First-principles data

DFT (r2SCAN) gives MgCd3Sn2O8 (Pm) a calculated energy band gap of 1.61 eV.

hybrid DFT (HSE06) predicts that a (10-11) slab of TaCo6Ge6 (P6/mmm, No. 191) (7.5 Å thick film) has a calculated energy band gap of 0.00 eV.

HISS predicts that a sheet of YBr3 (R-3) (4 layers) has a calculated energy band gap of 5.65 eV.

hybrid DFT (HSE06) predicts that a (001) slab of Ca3MgIn (Cmcm, No. 63) (10.9 Å thick film) has a calculated energy band gap of 0.00 eV.

HISS gives Fe3Si4 (C2/m, No. 12) a calculated energy band gap of 0.00 eV.

rVV10 gives ordered In0.5Al0.5As (P3m1, No. 156) a calculated energy band gap of 0.46 eV.

DFT (LDA) gives NaFe2Sb2 (I4/mmm, No. 139) a calculated energy band gap of 0.00 eV.

DFT (r2SCAN) predicts that a (110) slab of SrGaP (Pnma, No. 62) (7.7 Å thick film) (remark: doubtful: the gap is so narrow that the bands may be crossed or inverted) has a calculated energy band gap of 0.03 eV.

hybrid DFT (HSE06) gives a (11-20) slab of InGa4Bi (P6/mmm, No. 191) (7.1 Å thick film) a calculated energy band gap of 0.00 eV.

hybrid DFT (HSE06) gives a (11-20) film of Y3C (t ≈ 7 Å, outermost Y atoms replaced with Sc) a calculated energy band gap of 0.00 eV.

hybrid DFT (HSE06) predicts that a (100) slab of KPdH (Cmcm, No. 63) (8.2 Å thick film) has a calculated energy band gap of 1.43 eV.

hybrid DFT (HSE06) gives dilanthanum trisulfide (C2/m, No. 12) a calculated energy band gap of 2.99 eV. When La2S3 (phase not stated) is measured, the band gap is 2.91 eV.